Compound; Symmetry; System; Theory; Remark; Result
monoclinic MnSnS4; No. 10; no spin; r²SCAN+rVV10; -; "electronic density of states near the Fermi level (within about 0.4 eV) 0.972 states/eV per atom; total energy relative to the ferromagnetically initialized calculation 1967 meV per Mn atom"
orthorhombic AgH2OCl; No. 51; +2% biaxial strain in the (001) plane, other dimensions held; r2SCAN; doubtful; hole conductivity effective mass (directional harmonic mean) 1.071 m₀